Calculated properties

crystal; symmetry; case; functional; E_vac − E_VBM [eV]
orthorhombic Cu2GeSe3; Cmc21; (0 1 0) surface plane, slab thickness = 10.1 Å; HSE06 hybrid DFT; 5.5
orthorhombic beryllium zinc sulfide (BeZnS2); Pmn21; (1 1 0) surface plane, slab thickness = 9.7 Å; TASK; 5.8
monoclinic yttrium tin telluride (Y2SnTe4); C2/m; (0 0 1) surface plane, slab thickness = 13.5 Å; HSE12s+SOC; 5.3
Cd2ZnTe3; Cc; (010) surface, 13.5 Å film; DFT (PBEsol); 5.2
tetragonal rubidium palladium hydride (Rb2PdH4); P42/mnm; (1 0 0) surface plane, slab thickness = 14.5 Å; BEEF-vdW; 4.6
rhombohedral niobium oxide (Nb2O3); R-3; (0001) surface plane, slab thickness = 9.6 Å; vdW-DF3-opt2; 5.1
LaAgSeTe; R-3m; (11-20) surface, 7.1 Å film; HSE06 hybrid DFT; 4.9
tetragonal rubidium silver bismuth chloride (Rb2AgBiCl6); I4/m; (1 0 0) surface plane, slab thickness = 11.0 Å; HISS; 7.0